{"compound": "LaPb2TaO6", "space_group": "R-3", "system": "R-3 order with 64% unlike pairs", "method": "DFT-PBEsol", "ΔE relative to the R-3 ordered structure (73% unlike pairs) [meV atom⁻¹]": 27.81}